crystal & case & functional & remark & result \\
\hline
MoH2* + H* -> MoH* + H2* on Mo (110) & - & harmonic transition-state theory on RPBE//rev-vdW-DF2 & only an estimate, as no saddle converged & log10 k_fwd (s⁻¹ per site, unit coverages) at 200 °C 1.6; log10 k_fwd (s⁻¹ per site, unit coverages) at 300 °C 3.8; log10 k_fwd (s⁻¹ per site, unit coverages) at 400 °C 5.3; log10 of the reverse rate constant in s⁻¹ at 300 °C, per site at unit coverages 11.6 \\
gaseous BCl2(NMe2) & name: dichloro(dimethylamino)borane & ωB97M-V without VV10//ωB97X-D3(BJ) & - & dipole moment 3.11 D \\
a-In–Ga–Zn–O with cation ratio In:Ga:Zn = 1:1:4 & Zn atom (bonded to 4 O; 3.91 Å from the defect) at an O vacancy holding one H (charge +1; as H on metal; the missing O was bonded to 4 Zn; nearest metals Zn at 1.9 Å, Zn at 2.1 Å, Zn at 2.4 Å, Zn at 2.8 Å and Zn at 2.9 Å) & HSE06 on r2SCAN geometries & such values missed their lab check; a learned potential made the glass & ⁶⁷Zn quadrupolar coupling constant C_Q -13.5 MHz \\
tricarbonyl(2,3-dimethylbutadiene)ruthenium adsorbed on diamond(100)-(2×1), with one H on each dimer atom & intact molecule, surface coverage 0.99 nm^-2 & HSE06-D3//r2SCAN+rVV10 & not checked against measurements & ΔE_ads (negative means binding) -0.58 eV \\
bare Cu2O(111) & ordered monolayer of the carboxylic acid C13H23F3O2 (R-COOH → RCOO* + H*, R = 12,12,12-trifluorododecyl, H* on a surface anion), 2.15 molecules per nm², 2 per cell & optB88-vdW on rev-vdW-DF2 geometries & this kind of calculation missed its lab check; such changes were mostly too negative; a non-stoichiometric surface may be more stable; protons moved, so the layer isn't quite the equation's product; includes a rearrangement of the surface & change in work function after coating, taken as the vacuum-level step with band bending neglected -0.55 eV \\
decomposition of surface-bound Zn(C2H5)2Cl to surface-bound Zn(C2H5)2 and chlorine adatom on Ru(0001) & - & optB88-vdW//rev-vdW-DF2 & the same calculation in rev-vdW-DF2 missed its lab check; a reactant or product has no intact minimum; further bonds break past the saddle & activation energy from the adsorbed reactant 0.11 eV \\
cyclo[CH(SiH3)CHCHCHCH]* -> (Cp)* + SiH3* on Co/Si-terminated CoSi(100) & - & optB88-vdW//rev-vdW-DF2 & not checked against measurements & surface reaction energy ΔE, each adsorbate in its own cell -0.21 eV \\
gas-phase ion-pair dissociation e⁻ + CFClI2 → CFClI⁺ + I⁻ + e⁻ & - & B2GP-PLYP-D3(BJ)//ωB97X-D3(BJ) & not checked against measurements & 0 K thermochemical limit for the reaction 6.76 eV \\